Computed values

wurtzite AlN(0001) thin-film capacitor with its top and bottom Al(111) electrodes shorted together, 8 cation planes thick, fcc Al strained to fit the film, abrupt single-domain model, polarized from bottom to top, with one N vacancy in the layer of cation plane 6 from the bottom, one per 58 Å², neutral cell, planes counted from the interface that the polarization points away from; r²SCAN+rVV10 (remark: not checked against measurements; an electrode reconstructed); layer-projected DOS at the Fermi energy, cation layer 7 0.0046 per eV per cation; layer-projected DOS at the Fermi energy, cation layer 8 0.037 per eV per cation